First-principles data

Crystal & System & Functional & Remark & Log10 of the Eyring rate per bond in s⁻¹ (80 °C, in pure water) & Log10 of the Eyring rate per bond in s⁻¹ (160 °C, in pure water) \\
\hline
hydrolytic Sn–N bond scission by H2O in aqueous solution (oxidised tin nitride surface modelled as a Sn(OH)$_{3}$-NHSn(OH)$_{3}$ cluster) & microsolvated by 3 additional waters, hydrolysis in pure water & PBE0-D3(BJ)/SMD//B3LYP-D4 & this method missed its lab check; the change with temperature is unreliable; the metal has fewer neighbors than in many solids, so may react far more easily than its film; the metal may hold too few waters; ωB97M-V's barriers on metals are below measured ones; forms with a further bridge, which can be much lower, were left out & 3.5 & 5.0 \\